- C10H12Cl2AuN4O2 [P-1, no. 2]: r²SCAN+D3(BJ) density 2.532 g/cm3, mean nearest-neighbor separation 1.271 Å, a-axis length 3.800 Å, b 7.451 Å, lattice parameter c 11.47 Å, average distance from the Au site to its 2 nearest neighbors 2.092 Å
- Mg3ZnIn2P2N8 [P1, no. 1], on the lattice of Mg3ZnGa2P2N8: AM05 orientationally averaged effective hole mass (harmonic average) 1.227 m0
- C12H14N4O6Zn [P-1], at 0.5 GPa: rVV10 (remark: doubtful) orientationally averaged effective hole mass (harmonic average) 2.920 m0
- CaScS2 [R-3m, no. 166]: mBEEF V/N 20.4 Å³/atom
- ZrTiVN4 [Cmc21, no. 36]: r²SCAN+SOC formation energy per atom -1.53 eV/atom
- antimony telluride (Sb2Te3) [R-3c, no. 167]: r2SCAN 589 nm reflectivity 66.32 %, index of refraction at 589 nm 4.159, extinction coefficient at 589 nm 4.772, index of refraction at 193 nm 1.025, extinction coefficient at 193 nm 1.610; vs measured: Sb2Te3 (trigonal, R-3m): refractive index = 9
- cesium tin bromide (CsSnBr3) [P4/mbm, no. 127], on the lattice of CsPbBr3: revM11 calculated energy band gap 5.88 eV
- CaAg2SnSe4 [I-42m, no. 121], on the lattice of CaAg2SnS4: EV93 CBM effective mass 0.26 m0
- Sn2Ge2SeTe3 [Pm], +1.6% uniaxial strain along [010], other dimensions held: r²SCAN+rVV10 mean nearest-neighbor separation 2.731 Å, shortest center-to-vertex distance in the Ge coordination polyhedron 2.510 Å, longest center-to-vertex distance in the Ge coordination polyhedron 2.810 Å
- Bi4Sb2Se3 [P-3m1, no. 164]: HSE06+D3 V/N 30.0 Å³/atom
- monoclinic gadolinium niobate, +1% uniaxial strain along [010]: PBE0 magnetization M 1.17 Bohr magnetons per atom
- Ni6Ga2Cd [C2/m, no. 12]: PBEsol V/N 12.0 Å³/atom
- Ru2CoAl2 [I4/mmm, no. 139]: r2SCAN V/N 13.3 Å³/atom
- VNi3Se4 [Ima2, no. 46]: PET-OMat-S (machine-learned potential) aggregate shear-wave velocity V_S 1.660 km/s, θ_D from elastic constants 206.5 K
- InGa3PSb3 [Pmm2, no. 25]: vdW-DF-C09 average DOS within approximately ±0.2 eV of the Fermi level 0.026 states/eV per atom
- BePb4S3Se2 [I4/mmm, no. 139]: MS-PBEl calculated lowest direct band-gap energy E_dir 1.233 eV
- moissanite-6H (silicon carbide), +3.6% shear strain between [11-20] and [1-100]: HSE06+BSE index of refraction at 589 nm (excitons included) 2.658; vs measured: unstrained SiC (6H, P63mc): refractive index = 2.6 (visible range)
- La2In2O4I3Br [I4mm, no. 107]: MACE-MPA-0+D3(BJ) (machine-learned potential) V/N 23.9 Å³/atom
- Cd6Cu [R-3]: HSE06 bulk elastic modulus 49 GPa
- CuBiO2 [P63/mmc]: MACE-MPA-0 (machine-learned potential) lowest zone-center optical phonon frequency (negative if imaginary) 24.68 cm^-1
- Co3PdNi4 [Pmm2, no. 25]: optPBE-vdW average DOS within approximately ±0.2 eV of the Fermi level 1.151 states/eV per atom, spin polarisation in the vicinity of the Fermi level -73.93 %, maximum site-projected spin moment 1.717 μB
- AlB2-type chromium diboride [P6/mmm, no. 191], +1.5% biaxial strain in the (0001) plane: LDA (VWN) magnetization M 0.05 Bohr magnetons per atom
- bismuthinite (Bi2S3) [Pnma], +3% biaxial strain in the (100) plane: LDA calculated energy band gap 1.20 eV; vs measured: unstrained Bi2S3 (orthorhombic, Pnma): band gap = 1.3 eV
- FeCo2Al4 [I4/mmm, no. 139]: PBEsol+DMFT calculated energy band gap 0.00 eV